Computed values

interstitially incorporated H close to where the SiO2 film meets the 4H-SiC(1-100) substrate, 1.8 Å inside a-SiO2 from interface 1, O coordination number 1 (q = +1) and 1 (q = -1) | r2SCAN meta-GGA (remark: one site in one model; shallow levels aren't counted; the H stays a proton, with its electrons on the stack's own atoms) | stable charge state q at EF = EV (4H-SiC) 1 e | q(EF = EC), 4H-SiC -1 e